{"formula": "Ca₂FeO₃Br", "sg": "P4/nmm", "case": "freestanding sheet, 1-layer slab", "xc": "rVV10", "remark": "not the ground state", "cleavage energy E_cl [J m-2]": 0.35}